Computed values

- loss of NH from Hf(N(CH3)2)3(NH)* to give Hf(N(CH3)2)3* + NH* on Hf/N-terminated HfN(100): r2SCAN+rVV10//rev-vdW-DF2 (remark: the same calculation in rev-vdW-DF2 missed its lab check) activation energy (Ea) relative to the adsorbed reactant state 2.17 eV
- fluorinated monoclinic HfO2(001), with 7.6 bridging F per nm², C atom (bonded to 3 H and Si, and to Hf of the surface) of intact adsorbed SiMe3(NHSiMe3), coverage 0.95 per nm²: r2SCAN ΔSCF on r2SCAN+rVV10 geometries (remark: not checked against measurements; one of several forms of this termination; the surface is metastable, as it has a lower form) core-level C 1s binding-energy shift (relative to C bonded to 3 H and Si in gaseous SiMe3(NHSiMe3)) -0.03 eV, initial-state part of the C 1s shift (relative to C bonded to 3 H and Si in gaseous SiMe3(NHSiMe3)) 1.25 eV, final-state (screening) part of the C 1s shift (relative to C bonded to 3 H and Si in gaseous SiMe3(NHSiMe3)) -1.28 eV
- reaction Ni(EtCp)2* → Ni(EtCp)* + (EtCp)* on Ni/Si-terminated NiSi(111) precovered with 1.3 (EtCp) per nm², 1.54 nm² cell: r2SCAN+rVV10//rev-vdW-DF2 (remark: the same calculation in rev-vdW-DF2 missed its lab check on clean surfaces' barriers; any barrier to entering the layer is left out; DFT didn't follow the whole path) energy of the activated complex relative to the reactant in the gas phase -0.75 eV
- zinc-blende Si0.5Ge0.5 in F-43m, No. 216, iron atom occupying a silicon lattice site (FeSi), an ordered alloy, charge -2, spin 2, about Td symmetry: DD-PBE0 on HSE06 geometries N↑ − N↓ summed over all Fe atoms 3.64 electrons, N↑ − N↓ summed over all Ge atoms 0.51 electrons, N↑ − N↓ summed over all Si atoms -0.15 electrons
- a Ga dangling bond (backed by three N) near the interface of Al2O3 on Al0.25Ga0.75N(0001), 0.9 Å into the Al0.25Ga0.75N from interface 1, the Ga face, (0001), of Al0.25Ga0.75N against Al2O3, total charge 0, reaction: among the atoms of Ga-F + H2O, a step that breaks Ga-F, O-Al, Al-F and O-H and forms O-H, Al-O and Al-F: HSE06 + transition-state theory with a kT/h prefactor (remark: one path at one site in one model; a more direct path may be much lower; not checked against measurements) log10(k_rev/s⁻¹) with zero-point energy correction at 125 °C -0.3, log10(k_rev/s⁻¹) with zero-point energy correction at 400 °C 5.3
- amorphous indium gallium zinc oxide with an atomic ratio of In:Ga:Zn = 2:1:3, O atom (bonded to 3 Zn; 3.03 Å from the defect) at an O vacancy holding one H (charge -1; as H on metal; the missing O was bonded to 2 In and 2 Zn; nearest metals Zn at 1.5 Å, In at 1.7 Å, Zn at 2.1 Å, In at 2.5 Å and In at 3.5 Å): HSE06 on r2SCAN geometries (remark: such values missed their lab check; a learned potential made the glass; it may ionize in a larger cell; metals trap two of the electrons, and in HSE06 such forms are almost never as stable as charge +1) ¹⁷O quadrupolar coupling constant C_Q 4.92 MHz
- amorphous InGaZnO4 of low density (5.24 g/cm³), O atom (bonded to 2 In and 1 Ga; 3.81 Å from the defect) at an O vacancy with one H 2.3 Å away (charge +1; as H on metal; the missing O was bonded to 1 In, 1 Ga and 1 Zn; the metals nearest to the vacant site are In at 2.1 Å, Zn at 2.4 Å, Ga at 3.3 Å, In at 3.5 Å and Zn at 3.7 Å): LAK on r2SCAN geometries (remark: such values missed their lab check; a learned potential made the glass; includes a lasting rearrangement of the glass) ¹⁷O quadrupolar coupling constant C_Q 4.14 MHz
- uncovered (110) face of molybdenum, band of the in-plane vibration of H bonded to three Mo (mixed with the up-and-down vibration of H bonded to three Mo; the 2nd highest in wavenumber of 3 such; one mode per cell) at the reacting site after the step SiH3* → SiH2* + H* (earlier: SiH4 dissociates at its bond to H), 1.1 nm² cell: rev-vdW-DF2 (remark: such values missed their lab check in r2SCAN+rVV10; the product may have lower forms) harmonic vibrational wavenumber ν̃ 816 cm⁻¹
- amorphous In-Ga-Zn oxide (In:Ga:Zn = 1:4:1), Ga atom (bonded to 5 O; 3.66 Å from the defect) at an O vacancy holding one H (charge -1; as H on metal; the missing O was bonded to 3 Ga and 1 Zn; nearest metals Ga at 1.5 Å, Ga at 1.8 Å, Zn at 2.2 Å, Ga at 2.4 Å and Zn at 3.4 Å): LAK on r2SCAN geometries (remark: such values missed their lab check; a learned potential made the glass; it may ionize in a larger cell; metals trap two of the electrons, and in HSE06 such forms are almost never as stable as charge +1) ⁷¹Ga quadrupolar coupling constant C_Q 17.0 MHz
- lanthanum-substituted HfO2 in the ferroelectric o-phase (Pca21) with a cation doping level of 12.5%, a compensating vacancy concentration of 3.12% of O sites and sequential dopant filling of adjacent (001) cation layers, stress-free, Hf28La4O62 cell, single domain, axis 1 the long one and 3 along the polarization as counted from fluorite: DFT-r2SCAN (remark: not checked against measurements; the polar phase is strongly distorted) stress-form piezoelectric constant (e33) -0.91 C/m², stress-form piezoelectric constant (e31) -0.68 C/m², stress-form piezoelectric constant (e32) -0.88 C/m², stress-form piezoelectric constant (e15) -0.03 C/m², stress-form piezoelectric constant (e24) 0.45 C/m²
- amorphous indium gallium zinc oxide with an atomic ratio of In:Ga:Zn = 2:3:1, In atom (neighbours O at 2.05, 2.09, 2.13, 2.15 and 2.16 Å; nearest metal Zn at 3.03 Å; 2.49 Å from the defect) at an O vacancy holding one H (charge 0; as H on metal; the missing O was bonded to 1 In and 2 Ga; nearest metals Ga at 1.8 Å, Ga at 2.0 Å, In at 2.5 Å, In at 2.6 Å and Ga at 3.5 Å): DFT-r2SCAN (remark: not checked against measurements; a learned potential made the glass; it may ionize in a larger cell; this method's Ga and In couplings were 30 to 70% too small in two measured radicals; the isotropic part lacks core polarization; this form is never the stable one in HSE06) isotropic part of the ¹¹⁵In hyperfine tensor 167 MHz, ¹¹⁵In HFCC (smallest-magnitude principal component) 166 MHz, ¹¹⁵In A-tensor principal value (middle by absolute value) 166 MHz, A_max(¹¹⁵In) (hyperfine principal value of largest magnitude) 169 MHz
- a-InZnO (In:Zn = 1:5), O atom (bonded to 1 In and 3 Zn; 3.52 Å from the defect) at an O vacancy holding one H (charge -1; as H on metal; the missing O was bonded to 1 In and 3 Zn; nearest metals Zn at 1.9 Å, Zn at 2.0 Å, Zn at 2.1 Å, In at 2.6 Å and Zn at 3.1 Å): DFT-r2SCAN (remark: such values missed their lab check; a learned potential made the glass; metals trap two of the electrons, and in HSE06 such forms are almost never as stable as charge +1) ¹⁷O quadrupolar coupling constant C_Q -3.21 MHz, electric field gradient asymmetry parameter 0.89
- amorphous In-Ga-Zn oxide (In:Ga:Zn = 1:1:2), O atom (bonded to 1 In, 2 Ga and 1 Zn; 3.16 Å from the defect) at interstitial H (charge -1; as a hydroxyl; nearest metals Zn at 2.5 Å, Ga at 2.5 Å, Zn at 2.6 Å, Ga at 2.7 Å and Zn at 2.8 Å): HSE06 on r2SCAN geometries (remark: such values missed their lab check; a learned potential made the glass; metals trap two of the electrons, and in HSE06 such forms are almost never as stable as charge +1; includes a lasting rearrangement of the glass) ¹⁷O quadrupolar coupling constant C_Q -2.92 MHz
- individual Au adatom at the Zr(0001) B-step with triangular microfacets: RPBE (remark: the same calculation in r2SCAN+rVV10 missed its lab check on metal adatoms; the program warned about an electronic state; the slab's magnetism may be an artefact) energy change on adsorbing a free atom at the step's foot (negative if bound) -3.966 eV
- thermal ALD of RuAl on Al-terminated RuAl(100) from Ru(EtCp)2, then Al(CH3)3, then H2, doses: 10 Pa for 2 s then 100 Pa for 10 s then 100 Pa for 10 s, with 5 s purges: a mean-field microkinetic model on rev-vdW-DF2 (worse than guessing on published processes) (remark: this model missed its lab check; depends on steps whose barriers are unknown; the model has no sink for the precursor's carbon, so any that stays limits growth; the cycles deposit an excess of the co-reactant's metal, with solid C favoured; the co-reactant alone keeps depositing its own metal) net growth per cycle (GPC) of Al at 400 °C 3.0 atoms/nm²
- O-vacancy defect near the HfO2(100) (orthorhombic)/Al2O3 (amorphous) interface, 2.8 Å into the orthorhombic HfO2 from interface 2, at a site bonded to 4 Hf: DFT-HSE06 (remark: one site in one model; this method missed its lab check) CTL (0/-1) relative to the o-HfO2 VBM 5.35 eV, depth of the (0/-1) trap level below the conduction band edge of orthorhombic HfO2 0.68 eV, E(0/-1) − EV, with EV of amorphous Al2O3 4.82 eV, energy from the 0/-1 transition level up to the amorphous Al2O3 CBM 0.61 eV, CTL (-1/-2) relative to the o-HfO2 VBM 5.59 eV, depth of the (-1/-2) trap level below the conduction band edge of orthorhombic HfO2 0.44 eV